First-principles data

tetragonal RuNiSi (P4/nmm), on the lattice of PtNiSi
functional: DFT-HSE06
DOS within ~0.2 eV of EF: 0.147 states/eV per atom
electron spin polarization in an energy window around EF: -41.84 %
maximum site-projected spin moment: 1.367 Bohr magnetons

rhombohedral PbInAsSe (R3m), on the lattice of CdInAsSe
functional: DFT (LDA)
DOS within ~0.2 eV of EF: 0.263 states/eV per atom
average band velocity magnitude at EF: 4.043 10⁵ m/s

rocksalt HgSe, at 4.5 GPa
functional: DFT-HSE06
DOS within ~0.2 eV of EF: 0.378 states/eV per atom
average band velocity magnitude at EF: 7.074 10⁵ m/s

tetragonal La2FeIr4Sn3 (P-4m2), on the lattice of La2FeIr4Ge3
functional: DFT-PBEsol
DOS within ~0.2 eV of EF: 0.587 states/eV per atom
electron spin polarization in an energy window around EF: -11.92 %
Voigt–Reuss–Hill shear modulus: 45.39 GPa
Hill Young's modulus EH: 128.4 GPa
C11: 289.1 GPa
C12: 205.7 GPa

orthorhombic LaNiO3 (Imma), -1.5% biaxial strain in the (001) plane
functional: DFT-PBEsol
DOS within ~0.2 eV of EF: 0.339 states/eV per atom
strain energy: 4.575 meV per atom
mean in-plane stress (negative in compression): -4.476 GPa

Co3Cu2Al (C2/m)
functional: SOGGA11
DOS within ~0.2 eV of EF: 1.234 states/eV per atom
electron spin polarization in an energy window around EF: -52.33 %
maximum site-projected spin moment: 1.414 Bohr magnetons

PbAl2SnO6 (P4/mmm)
functional: DFT-HSE06
remark: doubtful: the average over energy may be far from the value at the Fermi level itself, and can even change the other way
DOS within ~0.2 eV of EF: 0.054 states/eV per atom

trigonal GeWS2Se2 (P-3m1)
functional: DFT (LDA)
DOS within ~0.2 eV of EF: 0.204 states/eV per atom

orthorhombic NiPd4In (Cmmm)
functional: vdW-DF-cx
DOS within ~0.2 eV of EF: 0.935 states/eV per atom
electron spin polarization in an energy window around EF: -44.33 %
maximum site-projected spin moment: 0.484 Bohr magnetons

Hf5In3 (Cmmm)
functional: HISS
DOS within ~0.2 eV of EF: 0.581 states/eV per atom

hexagonal Mn2Ge (P-62m)
functional: SCAN+rVV10
DOS within ~0.2 eV of EF: 0.421 states/eV per atom
electron spin polarization in an energy window around EF: -50.19 %
maximum site-projected spin moment: 3.261 Bohr magnetons

ZnAuSb (P63mc), +1.5% biaxial strain in the (0001) plane
functional: DFT-PBEsol
DOS within ~0.2 eV of EF: 0.353 states/eV per atom
mean in-plane stress (negative in compression): 0.723 GPa

hexagonal Mo4GaSiC2 (P-6m2)
functional: r2SCAN-L
DOS within ~0.2 eV of EF: 0.561 states/eV per atom

tetragonal PdZn8 (I4/mmm), on the lattice of PdAu8
functional: DFT-r2SCAN
DOS within ~0.2 eV of EF: 0.373 states/eV per atom

Ni3In2Se2 shandite, +2% biaxial strain in the (0001) plane
functional: DFT-r2SCAN
DOS within ~0.2 eV of EF: 0.506 states/eV per atom
strain energy: 5.378 meV per atom
mean in-plane stress (negative in compression): 2.531 GPa

FePd4Pt4 (C2/m), on the lattice of FePd4Ni4
functional: DFT-HSE06
DOS within ~0.2 eV of EF: 0.553 states/eV per atom
electron spin polarization in an energy window around EF: -24.95 %
maximum site-projected spin moment: 3.648 Bohr magnetons

tetragonal RhPdIn2 (P4/mmm), started as P4/mmm (form 2)
functional: DFT-r2SCAN
DOS within ~0.2 eV of EF: 0.475 states/eV per atom
average band velocity magnitude at EF: 5.329 10⁵ m/s
Voigt–Reuss–Hill shear modulus: 37.48 GPa
Hill Young's modulus EH: 103.8 GPa
C11: 179.3 GPa
C12: 131.3 GPa

tetragonal Rh2AgCu3 (P4/mmm)
functional: DFT-PBEsol
DOS within ~0.2 eV of EF: 1.177 states/eV per atom
electron spin polarization in an energy window around EF: -16.12 %
Voigt–Reuss–Hill shear modulus: 53.76 GPa
Hill Young's modulus EH: 147.1 GPa
C11: 255.8 GPa
C12: 134.2 GPa

monoclinic Zr2CoNiSi2 (C2/m), -1.5% uniaxial strain along [100]
functional: DFT-HSE06
DOS within ~0.2 eV of EF: 0.355 states/eV per atom
strain energy: 3.021 meV per atom
uniaxial normal stress (compression negative): -4.547 GPa

tetragonal WMo2SiN2 (P4mm)
functional: sX-LDA
DOS within ~0.2 eV of EF: 0.368 states/eV per atom

NbCoCu4 (F-43m), +3% biaxial strain in the (001) plane
functional: r2SCAN+rVV10
remark: doubtful: the average over energy may be far from the value at the Fermi level itself, and can even change the other way
DOS within ~0.2 eV of EF: 0.376 states/eV per atom

trigonal IrRu (P-3m1)
functional: DFT-PBEsol
DOS within ~0.2 eV of EF: 0.957 states/eV per atom
Voigt–Reuss–Hill shear modulus: 174.6 GPa
Hill Young's modulus EH: 452.3 GPa
C11: 653.8 GPa
C12: 220.2 GPa
C13: 216.1 GPa

tetragonal Cu5PdNi2 (I4/mmm)
functional: vdW-DF3-opt1
DOS within ~0.2 eV of EF: 0.679 states/eV per atom

tetragonal La2Er2In2O (I4/mmm)
functional: DFT-HSE06
remark: doubtful: the average over energy may be far from the value at the Fermi level itself, and can even change the other way
DOS within ~0.2 eV of EF: 0.348 states/eV per atom

CuAl2O4 (P-42m)
functional: PBEsol+SOC
DOS within ~0.2 eV of EF: 0.511 states/eV per atom
maximum site-projected spin moment: 0.583 Bohr magnetons
maximum absolute local orbital moment: 0.093 Bohr magnetons

orthorhombic WN (Pnma)
functional: DFT (LDA)
DOS within ~0.2 eV of EF: 0.415 states/eV per atom

Zr3In2 (R-3m)
functional: DFT-r2SCAN
DOS within ~0.2 eV of EF: 0.920 states/eV per atom

tetragonal BaPt3B (P4mm)
functional: DFT-r2SCAN
DOS within ~0.2 eV of EF: 0.428 states/eV per atom
Voigt–Reuss–Hill shear modulus: 44.26 GPa
Hill Young's modulus EH: 120.1 GPa
C11: 181.1 GPa
C12: 132.6 GPa
C13: 109.3 GPa

Hf2CrMn3 (R-3m)
functional: DFT-PBEsol
DOS within ~0.2 eV of EF: 0.976 states/eV per atom
electron spin polarization in an energy window around EF: 34.80 %
maximum site-projected spin moment: 0.853 Bohr magnetons

orthorhombic Sr2AuCd3 (Imm2)
functional: DFT-r2SCAN
DOS within ~0.2 eV of EF: 0.639 states/eV per atom

tetragonal Ta4V3W (P4/mmm)
functional: r2SCAN-L
DOS within ~0.2 eV of EF: 1.488 states/eV per atom

trigonal W2C (P-31m), +1.6% uniaxial strain along [0001], other dimensions held
functional: TASK
DOS within ~0.2 eV of EF: 0.538 states/eV per atom